Calculated properties

| compound | space group | case | functional | remark | result |
|---|---|---|---|---|---|
| ScFeB₄ | Pbam, orthorhombic | point defect Nᵢ | DFT-r2SCAN | with the framework broken | binding energy of a single interstitial N atom -1.71 eV |
| MnFe₄Si₃ | Amm2, orthorhombic | point defect Nᵢ | DFT-r2SCAN | - | binding energy of a single interstitial N atom -0.21 eV; lattice volume expansion due to a single nitrogen interstitial -5.5 Å³; total magnetic moment of the cell with one extra N atom relative to the pristine cell -5.81 Bohr magnetons |
| Mg₂Cd₂TeSe₃ | C2, monoclinic | point defect Nᵢ | r2SCAN+rVV10 | - | binding energy of a single interstitial N atom -2.86 eV; lattice volume expansion due to a single nitrogen interstitial 9.3 Å³; total magnetic moment of the cell with one extra N atom relative to the pristine cell 1 Bohr magnetons |
| Lu₂Ru₂O₇ | Fd3̄m, cubic | point defect Nᵢ | DFT-r2SCAN | may include the filling of a band | binding energy of a single interstitial N atom -2.95 eV |
| V₄C₃ | Cmmm, orthorhombic | point defect Nᵢ | DFT-r2SCAN | - | binding energy of a single interstitial N atom 2.13 eV; lattice volume expansion due to a single nitrogen interstitial 2.4 Å³; total magnetic moment of the cell with one extra N atom relative to the pristine cell 0.00 Bohr magnetons |
| Nb₃Ge₂ | P4/mbm, tetragonal | point defect Nᵢ | DFT-r2SCAN | - | binding energy of a single interstitial N atom 0.43 eV; lattice volume expansion due to a single nitrogen interstitial 6.1 Å³; total magnetic moment of the cell with one extra N atom relative to the pristine cell 0.00 Bohr magnetons |
| Nb₅N₆ | P6₃/mcm, hexagonal | point defect Nᵢ | DFT-r2SCAN | - | binding energy of a single interstitial N atom -3.43 eV; lattice volume expansion due to a single nitrogen interstitial 7.8 Å³; total magnetic moment of the cell with one extra N atom relative to the pristine cell 0.00 Bohr magnetons |
| CdZnTe2 | I-42d | interstitial N | r2SCAN+rVV10 | - | binding energy of a single interstitial N atom -3.36 eV; lattice volume expansion due to a single nitrogen interstitial 9.8 Å³; total magnetic moment of the cell with one extra N atom relative to the pristine cell 1 Bohr magnetons |
| Fe₃Pd | Fm3̄m, cubic | point defect Nᵢ | DFT-r2SCAN | - | binding energy of a single interstitial N atom -0.69 eV; lattice volume expansion due to a single nitrogen interstitial 8.0 Å³; total magnetic moment of the cell with one extra N atom relative to the pristine cell -0.72 Bohr magnetons |
| MnFe5 | Amm2 | interstitial N | DFT-r2SCAN | - | binding energy of a single interstitial N atom 0.76 eV; lattice volume expansion due to a single nitrogen interstitial 4.5 Å³; total magnetic moment of the cell with one extra N atom relative to the pristine cell -1.86 Bohr magnetons |
| Ta₅Ga₂Si | I4/mcm, tetragonal | point defect Nᵢ | DFT-r2SCAN | - | binding energy of a single interstitial N atom 0.79 eV; lattice volume expansion due to a single nitrogen interstitial 9.8 Å³ |
| Sc₄As₃Te | Cmmm, orthorhombic | point defect Nᵢ | DFT-r2SCAN | - | binding energy of a single interstitial N atom -0.52 eV; lattice volume expansion due to a single nitrogen interstitial 14.2 Å³; total magnetic moment of the cell with one extra N atom relative to the pristine cell 0.00 Bohr magnetons |
| Hg₃BeSe₄ | I4̄2m, tetragonal | point defect Nᵢ | r2SCAN+rVV10 | - | binding energy of a single interstitial N atom -2.84 eV; lattice volume expansion due to a single nitrogen interstitial 5.6 Å³; total magnetic moment of the cell with one extra N atom relative to the pristine cell 1 Bohr magnetons |
| Zr3Al3C5 | P63/mmc | interstitial N | DFT-r2SCAN | - | binding energy of a single interstitial N atom -1.50 eV; lattice volume expansion due to a single nitrogen interstitial 10.3 Å³; total magnetic moment of the cell with one extra N atom relative to the pristine cell 0.00 Bohr magnetons |
| Sc5WRu6 | Cmmm | interstitial N | DFT-r2SCAN | - | binding energy of a single interstitial N atom 1.06 eV; lattice volume expansion due to a single nitrogen interstitial 8.4 Å³; total magnetic moment of the cell with one extra N atom relative to the pristine cell 0.00 Bohr magnetons |
| rock-salt CdO | - | point defect Nᵢ | DFT-r2SCAN | - | binding energy of a single interstitial N atom -4.27 eV; lattice volume expansion due to a single nitrogen interstitial 15.5 Å³; total magnetic moment of the cell with one extra N atom relative to the pristine cell 1.44 Bohr magnetons |